{"formula": "the reaction Si3H8* → SiH3SiHSiH3* + H* on Si-terminated tetragonal WSi2(112) precovered with 6.4 Br per nm²", "case": "1.24 nm² cell", "xc": "optB88-vdW//rev-vdW-DF2", "remark": "the same calculation in rev-vdW-DF2 missed its lab check on clean surfaces' barriers; the layer has a lower arrangement that the search missed; the surface itself rearranges; the layer rearranges into a higher form than its reference, and a lower one may exist", "apparent activation energy relative to the gas-phase reactant [eV]": 0.55, "E_TS(covered) − E_TS(clean), both relative to the gas phase [eV]": 0.79}
{"formula": "silicon (111) surface, initially bare with a (2×2) adatom and rest-atom structure, with 3.9 × 10¹⁴ Cl atoms/cm² adsorbed", "case": "1.53 nm² supercell", "xc": "r2SCAN+rVV10", "remark": "from a provisional projection", "mean Cl-Si ICOHP for added chlorine bonded to 1 Si [eV]": -6.99, "mean chlorine–silicon bond order (ICOBI) for added chlorine bound to 1 Si": 0.87}
{"formula": "Ti", "sg": "P63/mmc, hexagonal", "case": "suspended (0001)-oriented film, 1.39 nm in thickness,, 6 atomic layers thick, [1-100] transport direction, T = 300 K", "xc": "DFT-r2SCAN", "remark": "not checked against measurements; magnetic here, unlike the bulk, perhaps spuriously; functionals differ widely on its moments", "width-normalised Sharvin conductance G_Sh/W [G₀/nm]": 9.78, "ballistic Landauer conductance per cross-sectional area G/A [×10¹⁵ S/m²]": 0.545, "ballistic conductance per unit area relative to bulk": 0.916, "ratio of electrical conductivity to that of the bulk for a common constant relaxation time": 0.798, "G↑/(G↑ + G↓) in the ballistic limit (↑ = majority spin) [%]": 59}
{"formula": "rutile SnO2", "sg": "P42/mnm, tetragonal", "case": "Sc on the Sn site, most favourable atomic arrangement for each defect charge", "xc": "DFT-HSE06", "remark": "the supercell may bias an open shell's anisotropy; not checked against measurements", "(0/-1) charge transition level above the VBM at -1.5% hydrostatic volume change [eV]": 0.566, "(0/-1) charge transition level above the VBM at +1.5% hydrostatic volume change [eV]": 0.594, "ε(0/-1) − E_VBM at -2% biaxial (001) strain [eV]": 0.569, "ε(0/-1) − E_VBM at +2% biaxial (001) strain [eV]": 0.605, "CTL (0/-1) referenced to the valence band edge at -1% strain, uniaxial loading along [100] [eV]": 0.581, "CTL (0/-1) referenced to the valence band edge at +1% strain, uniaxial loading along [100] [eV]": 0.584}
{"formula": "amorphous ternary oxide containing indium and zinc in a mole ratio of 1 to 2", "case": "O atom (of a hydroxyl; neighbours Zn at 2.07 Å (which has 4 O), Zn at 2.09 Å (4 O), Zn at 2.20 Å (4 O); H at 0.976 Å; 0.98 Å from the defect) at interstitial H (charge -1; as a hydroxyl; nearest metals Zn at 2.5 Å, Zn at 2.6 Å, Zn at 2.6 Å, In at 2.7 Å and In at 2.7 Å)", "xc": "LAK on r2SCAN geometries", "remark": "such values missed their lab check; a learned potential made the glass; it may ionize in a larger cell; metals trap two of the electrons, and in HSE06 such forms are almost never as stable as charge +1; includes a lasting rearrangement of the glass", "NQCC C_Q for ¹⁷O [MHz]": -6.24, "quadrupole asymmetry parameter η": 0.25}
{"formula": "GaSb", "case": "Sb antisite on the Ga site, most favourable atomic arrangement for each defect charge", "xc": "DFT-HSE06", "remark": "not checked against measurements", "diagonal component of the isotropic elastic dipole tensor, P_11 = P_22 = P_33 (charge state 0, positive for lattice expansion) [eV]": 8.1}
{"formula": "MgO", "sg": "Fm-3m", "case": "Co on Mg's site, charge +2, spin 1/2, about D3d symmetry, nucleus: Mg with 6 O at 2.07 to 2.13 Å, 2.99 Å from the atom with the most spin, mean of 12 alike", "xc": "r2SCAN on HSE06 geometries", "remark": "the isotropic part lacks core polarization", "A_iso(²⁵Mg) [MHz]": -0.44, "²⁵Mg axial hyperfine parameter b (A∥ = a + 2b) [MHz]": -0.23}
{"formula": "the aqueous cleavage of the Si-N bond of Si(CH2SiH3)(OH)2-NHSiH3 (a cluster model of SiCN) by H2PO4⁻", "case": "3 further explicit waters, etchant at 1 mol/L, associative path", "xc": "ωB97M-V/SMD//B3LYP-D4", "remark": "this method missed its lab check; the change with temperature is unreliable; ωB97M-V's Si-N barriers are far below those from measured etch rates", "ΔG‡(80 °C, largest rise from reactants or any earlier minimum) [kJ/mol]": 74.6, "log10 of the pseudo-first-order Eyring rate constant per bond in s⁻¹ at 80 °C and 1 mol/L etchant": 1.8, "ΔG‡(160 °C, largest rise from reactants or any earlier minimum) [kJ/mol]": 91.2, "log10 of the pseudo-first-order Eyring rate constant per bond in s⁻¹ at 160 °C and 1 mol/L etchant": 2.0}
{"formula": "cubic BN (F-43m) with a 1.56% Ge fraction on the B sublattice (1.3×10²¹ cm⁻³)", "case": "neutral dopants in a periodic supercell, undoped r2SCAN lattice parameters, without SOC", "xc": "DFT-r2SCAN", "remark": "the same calculation in HSE06 missed its lab check", "computed shift in band-gap energy when the undoped host is given as many electrons, balanced by a uniform positive background charge [eV]": -0.011, "m*_e,opt of the undoped host at matched carrier density with jellium compensation [m₀]": 0.417, "unscreened ħω_p (undoped host, same electron count, jellium background) [eV]": 2.10}
{"formula": "CHOH adsorbed on Ru(10-15) precovered with 2.4 Me-amd per nm²", "case": "1.69 nm² cell, Me-amd: N,N'-dimethylacetamidinate", "xc": "rev-vdW-DF2", "remark": "this method missed its lab check on clean surfaces", "formation energy (gas-phase references: CH4, H2O, H2) [eV]": 0.97}
{"formula": "gaseous MoF4Cl2", "case": "name: dichlorotetrafluoromolybdenum", "xc": "binary-encounter-Bethe (BEB) theory on G0W0 levels//ωB97X-D3(BJ)", "remark": "not checked against measurements", "total ionization cross section at an incident electron energy of 15 eV [Å²]": 0.839, "total ionization cross section at an incident electron energy of 20 eV [Å²]": 3.62, "total ionization cross section at an incident electron energy of 30 eV [Å²]": 8.43, "total ionization cross section at an incident electron energy of 50 eV [Å²]": 13.0, "total ionization cross section at an incident electron energy of 70 eV [Å²]": 14.6, "total ionization cross section at an incident electron energy of 100 eV [Å²]": 15.0}
{"formula": "SiH3Cl* → SiH2Cl* + H* on the Si-terminated CoSi2(111) surface with 3.6 CO/nm² preadsorbed", "case": "supercell area of 1.12 nm²", "xc": "RPBE//rev-vdW-DF2", "remark": "DFT didn't follow the whole path", "reverse activation barrier from the separately adsorbed products [eV]": 1.03, "apparent activation energy relative to the gas-phase reactant [eV]": 1.06}
{"formula": "W", "sg": "Im-3m", "case": "W vacancy at the ⟨100⟩ edge dislocation, Burgers vector ⟨100⟩, line along ⟨011⟩, glide plane (011), one defect per 8.9 Å of line", "xc": "DFT-PBEsol", "distance of the lowest-energy site from the dislocation core centre [angstrom]": 1.6, "ΔV/V (Voronoi) of its most favorable site in the clean core [%]": -5.7}
{"formula": "Si at the Ru site in a Ru(0001)-electrode stack of amorphous Al2O3", "case": "site in the electrode's interface layer (interface 1), CN(O) = 1, CN(Ru) = 9, 10.5×10¹³ cm⁻²", "xc": "DFT-PBEsol", "remark": "one site in one model; not checked against measurements", "energy of formation with respect to silicon and hexagonal close-packed ruthenium, evaluated at the electrode Fermi level [eV]": -1.79}
{"formula": "antiparallel bilayer of CdI2-type ZnCl2 on GaS in AbbA CbA stacking", "case": "site order bottom to top, uppercase = anion, coherently strained layers", "xc": "HSE06 on r2SCAN+rVV10 geometries", "remark": "not checked against measurements", "valence band maximum with respect to the top-side vacuum level, at 0.27 of the Γ→K distance [eV]": -6.732, "projected weight of the highest-energy valence band state on layer 1 from the bottom [%]": 97, "projected weight of the highest-energy valence band state on layer 2 from the bottom [%]": 3, "conduction band minimum at M relative to the top vacuum level [eV]": -3.481, "CBM weight on layer 1 from the bottom [%]": 97, "CBM weight on layer 2 from the bottom [%]": 3}
{"formula": "amorphous ternary oxide containing gallium and zinc in a mole ratio of 5 to 1", "case": "O atom (bonded to 2 Ga and 1 Zn; 2.85 Å from the defect) at an O vacancy holding one H (charge +1; as H on metal; the missing O was bonded to 3 Ga; nearest metals Ga at 1.9 Å, Ga at 2.0 Å, Ga at 2.1 Å, Ga at 3.0 Å and Ga at 3.5 Å)", "xc": "HSE06 on r2SCAN geometries", "remark": "such values missed their lab check; a learned potential made the glass", "NQCC C_Q for ¹⁷O [MHz]": 5.60}
{"formula": "amorphous oxide with a metal composition of In:Ga:Zn = 3:2:1", "case": "Ga atom (with a share of the trapped electrons; neighbours O at 1.88, 1.89 and 1.98 Å; nearest metal Ga at 2.60 Å; 1.68 Å from the defect) at an O vacancy (charge 0; the missing O was bonded to 1 In and 2 Ga; nearest metals Ga at 1.5 Å, Ga at 1.7 Å, In at 2.7 Å, Ga at 3.3 Å and Zn at 3.6 Å)", "xc": "DFT-r2SCAN", "remark": "a learned potential made the glass", "change in s-orbital occupation in the atomic sphere relative to the same atom in the defect-free structure": 0.07}
{"formula": "wurtzite GaN", "sg": "P63mc", "case": "Cd on Ga's site next to Cd on Ga's site, charge +1, spin 3/2, about C1 symmetry, nucleus: Ga with 4 N at 1.94 Å, 3.86 Å from the atom with the most spin", "xc": "DFT-HSE06", "remark": "the isotropic part lacks core polarization", "smallest-magnitude principal value of the ⁶⁹Ga hyperfine tensor [MHz]": -31.6, "⁶⁹Ga principal hyperfine coupling constant (second largest in magnitude) [MHz]": -33.5, "largest-magnitude principal value of the ⁶⁹Ga hyperfine tensor [MHz]": -33.6}
{"formula": "O vacancy near the SiO2/Si0.75Ge0.25(001) interface, with Si0.75Ge0.25 strained to Si", "case": "0.9 Å into the Si0.75Ge0.25 from interface 1, total charge 0, reaction: Si-Si + H2O → Si-OH + H-Si", "xc": "RPBE", "remark": "one path at one site in one model; the bonds that change differ from those named; the reactants have a lower arrangement; not checked against measurements", "energy change from the isolated neutral site and gaseous H2O to the initial state [eV]": 0.57}
{"formula": "reaction Hf(CH3)2Cp2* + H* → Hf(CH3)Cp2* + CH4* on Hf/N-terminated HfN(100)", "xc": "harmonic transition-state theory on rev-vdW-DF2", "remark": "this method missed its lab check on barriers; further bonds break past the saddle", "base-10 logarithm of the per-site reverse rate constant in s⁻¹ at 300 °C and unit coverages": -7.5}
{"formula": "amorphous Si3N4 surface terminated with 4.3 NH2 and 4.3 NH groups per nm²", "case": "band of the symmetric N-H stretch of weakly hydrogen-bonded NH2 bonded to Si (one mode per cell) at the reacting site after the step N-H* + Hf(NMe2)4 → N-Hf(NMe2)3* + HNMe2, 1.2 nm² surface cell", "xc": "DFT-PBEsol", "remark": "such values missed their lab check in r2SCAN+rVV10; one small patch, and a learned potential made the glass; the product may have lower forms", "harmonic frequency ω [cm⁻¹]": 3341}
{"formula": "amorphous oxide with a metal composition of In:Ga:Zn = 1:4:1", "case": "O atom (bonded to 1 In and 2 Ga; 2.54 Å from the defect) at an O vacancy holding one H (charge -1; as H on metal; the missing O was bonded to 1 In and 3 Ga; nearest metals Ga at 1.8 Å, Ga at 2.0 Å, In at 2.5 Å, Ga at 2.5 Å and Ga at 3.1 Å)", "xc": "HSE06 on r2SCAN geometries", "remark": "such values missed their lab check; a learned potential made the glass; metals trap two of the electrons, and in HSE06 such forms are almost never as stable as charge +1", "NQCC C_Q for ¹⁷O [MHz]": 5.98}
{"formula": "InP", "case": "Na interstitial, q = +1", "xc": "PBEsol (partly with r2SCAN force constants) + T-matrix", "remark": "not checked against measurements; the defect's scattering is probably a little low; a charged defect's resonance can depend on the cell's size", "lowest phonon scattering resonance frequency (sharp or broad) from phase-shift analysis [THz]": 2.2}
{"formula": "bare TiSi2 (001) substrate (C54 phase)", "case": "surface Si atom (bonded to 2 Si and 3 Ti, and to O and C of the adsorbate; level with the adsorbate-free surface's top heavy atom; one of 2 alike) beside intact adsorbed Mo(CO)6, θ = 0.64 nm⁻²", "xc": "RPBE ΔSCF on r2SCAN+rVV10 geometries", "remark": "its lab check passed, but had no case like this; the thin slab distorts; the surface is metastable, as it has a lower form; at best metastable, as a reacted form is lower", "binding energy of the Si 2p3/2 photoemission line (zero at the Fermi level, calibrated using one measured line) [eV]": 100.22, "ΔBE(Si 2p3/2) vs. the substrate peak [eV]": 1.14}